Compound  Symmetry  Case  Method  Remark  Result
InGaZnO4  P2/m  (Li_{Zn} + F_{i}) complex, Ga and Zn ordered in rows, charge -1, spin 1/2, about C1 symmetry, nucleus: In with 6 O at 2.14 to 2.23 Å, 5.04 Å from the atom with the most spin  DD-PBE0 on HSE06 geometries  the sign means little, as η is near 1  quadrupole coupling eQVzz/h of ¹¹⁵In -155 MHz
bixbyite In2O3  -  (Mg_{In} + F_{i}) complex, charge -1, spin 1/2, on the In site with 6 O at a mean 2.18 Å, about C1 symmetry, nucleus: In with 5 O at 2.12 to 2.20 Å and 1 F at 2.13 Å, 3.11 Å from the atom with the most spin  PBEsol on HSE06 geometries  a lower, rearranged state exists  quadrupole coupling eQVzz/h of ¹¹⁵In 223 MHz; net spin on the atom (in its Voronoi cell) -0.001 electrons
β-Ga2O3  C2/m  In on Ga's site next to Li on Ga's site, charge -1, spin 1/2, on the Ga site with 4 O at a mean 1.84 Å and the Ga site with 6 O at a mean 2.00 Å, about C1 symmetry, nucleus: In with 6 O at 2.06 to 2.21 Å, part of the defect, 2.17 Å from the atom with the most spin  PBEsol on HSE06 geometries  -  quadrupole coupling eQVzz/h of ¹¹⁵In 142 MHz; net spin on the atom (in its Voronoi cell) -0.004 electrons
wurtzite GaN  P63mc  In on Ga's site next to Li on Ga's site, charge 0, spin 1, about C1 symmetry, nucleus: In with 4 N at 2.09 to 2.12 Å, part of the defect, 3.81 Å from the atom with the most spin  DD-PBE0 on HSE06 geometries  -  quadrupole coupling eQVzz/h of ¹¹⁵In -76.2 MHz; net spin on the atom (in its Voronoi cell) 0.002 electrons